Relaxed structures from a DFT study of Sc on Si's site next to vanadium (V, which isn't a vacancy) on Si's site in SiC (P63mc); 4H polytype, on the Si site with 4 C at 1.88 to 1.89 Å and the Si site with 4 C at 1.89 to 1.90 Å

They can include metastable forms, forms that only their symmetry keeps from distorting, and reference structures, such as a clean host or a free molecule. Many lattices were held, and may come from another functional. Learned potentials proposed many of the starting structures, and made any amorphous part.

A supercell with the defect (80 C, 1 Sc, 78 Si and 1 V atoms), relaxed in r2SCAN:
160
Lattice="-6.1558 10.6622 0 7.6948 -2.6655 -10.0772 -12.3116 -5.3311 0" pbc="T T T"
Si -6.154 -5.314 -10.075
Si -3.108 -5.332 -10.073
Si -1.551 -2.66 -10.073
Si 0.001 0.009 -10.07
C -6.156 -5.326 -8.185
C -3.084 -5.331 -8.186
C -7.696 -2.668 -8.187
C -4.617 -2.664 -8.188
C -1.54 -2.665 -8.188
C 1.542 -2.667 -8.201
C 4.621 -2.663 -8.19
C -9.229 -0.001 -8.188
C -6.156 -0.004 -8.186
C -3.076 0.001 -8.188
C 0.003 0.002 -8.185
C 3.078 -0.002 -8.192
C -10.771 2.666 -8.189
C -7.695 2.664 -8.193
C -4.617 2.664 -8.193
C -1.535 2.666 -8.189
C 1.539 2.666 -8.19
C -6.155 5.331 -8.206
C 0.006 5.331 -8.188
C -3.078 5.333 -8.039
Si -4.621 -6.222 -7.557
Si -6.154 -3.553 -7.557
Si -3.082 -3.552 -7.557
Si 0.003 -3.556 -7.567
Si -7.698 -0.889 -7.564
Si -4.614 -0.889 -7.559
Si -1.537 -0.885 -7.559
Si 1.538 -0.888 -7.559
Si 4.617 -0.891 -7.56
Si -9.234 1.776 -7.56
Si -6.153 1.778 -7.568
Si -3.076 1.783 -7.562
Si -0.002 1.78 -7.556
Si 3.073 1.774 -7.566
Si -7.696 4.442 -7.565
Si 1.539 4.444 -7.558
Si 0 7.106 -7.558
Si -4.608 4.444 -7.545
Si -1.543 4.447 -7.544
Si -3.073 7.101 -7.543
C -7.698 -6.219 -5.668
C -9.243 -3.559 -5.671
C -6.155 -3.552 -5.657
C -3.079 -3.551 -5.658
C -10.771 -0.888 -5.661
C -7.699 -0.888 -5.669
C -4.616 -0.888 -5.659
C -1.539 -0.888 -5.666
C 1.536 -0.889 -5.664
C -12.313 1.777 -5.661
C -9.235 1.778 -5.663
C -6.158 1.783 -5.675
C -3.079 1.783 -5.667
C -0.001 1.776 -5.661
C -10.775 4.443 -5.664
C -7.694 4.443 -5.674
C -6.15 7.104 -5.674
C -4.633 4.434 -5.648
C -1.524 4.437 -5.645
C -3.077 7.126 -5.646
Si -7.705 -2.669 -5.073
Si -6.159 0.009 -5.075
Si -3.078 5.332 -5.053
Si -6.161 -5.337 -5.046
Si -4.616 -2.663 -5.026
Si -1.528 -2.667 -5.047
Si -12.31 0 -5.033
Si -9.237 0.003 -5.04
Si -3.073 0.01 -5.047
Si -0.001 0 -5.039
Si 3.075 -0.006 -5.042
Si -13.851 2.668 -5.035
Si -10.775 2.666 -5.038
Si -7.696 2.669 -5.045
Si -4.618 2.667 -5.038
Si -1.537 2.668 -5.035
Si 1.533 2.666 -5.041
Si -9.23 5.327 -5.048
Si -6.156 5.329 -5.037
Si -4.614 7.997 -5.035
C -9.24 -5.341 -3.152
C -10.787 -2.666 -3.152
C -7.767 -2.699 -3.183
C -3.07 0.013 -3.168
C -6.162 0.076 -3.184
C -7.695 2.673 -3.157
C -12.322 5.318 -3.168
C -9.217 5.319 -3.172
C -3.078 5.33 -3.156
C -7.669 7.99 -3.171
C -4.575 -2.69 -3.096
C -12.311 0.003 -3.145
C -9.24 0.004 -3.147
C 0.001 -0.002 -3.149
C -13.849 2.661 -3.148
C -10.771 2.667 -3.148
C -4.614 2.669 -3.149
C -1.541 2.667 -3.148
C -6.154 5.331 -3.15
C -4.613 7.994 -3.149
V -6.213 -1.743 -2.578
Si -7.698 -4.471 -2.521
Si -10.775 -4.445 -2.517
Si -12.321 -1.773 -2.517
Si -9.269 -1.768 -2.511
Si -3.007 -1.749 -2.514
Si -13.854 0.885 -2.52
Si -10.78 0.894 -2.514
Si -7.717 0.91 -2.509
Si -4.593 0.901 -2.519
Si -1.531 0.897 -2.514
Si -15.386 3.544 -2.518
Si -12.314 3.543 -2.514
Si -9.23 3.553 -2.515
Si -6.154 3.556 -2.519
Si -3.076 3.558 -2.52
Si -10.766 6.15 -2.515
Si -7.691 6.22 -2.522
Si -4.614 6.217 -2.52
Si -6.142 8.882 -2.514
C -6.405 -1.636 -0.761
C -10.765 5.992 -0.697
C -9.024 8.993 -0.696
C -10.769 -4.441 -0.624
C -12.321 -1.765 -0.623
C -9.287 -1.775 -0.623
C -13.858 0.876 -0.624
C -10.776 0.89 -0.622
C -7.715 0.92 -0.621
C -4.609 0.885 -0.629
C -1.515 0.926 -0.621
C -15.374 3.549 -0.625
C -12.329 3.516 -0.621
C -9.215 3.528 -0.622
C -6.152 3.553 -0.624
C -3.08 3.553 -0.625
C -13.848 6.213 -0.63
C -7.69 6.22 -0.628
C -4.611 6.217 -0.624
C -6.106 8.883 -0.621
Sc -10.788 8.007 -0.106
Si -7.768 -2.676 -0.015
Si -12.314 0.004 -0.001
Si -3.036 0.016 -0.005
Si -6.178 0.06 -0.011
Si -13.852 2.646 0
Si -16.907 2.663 0
Si -10.77 2.664 0
Si -4.615 2.669 -0.001
Si -18.461 5.331 -0.002
Si -15.39 5.324 -0.002
Si -12.307 5.288 -0.007
Si -9.224 5.3 -0.006
Si -6.154 5.333 -0.003
Si -3.081 5.325 -0.001
Si -7.651 8.008 -0.005
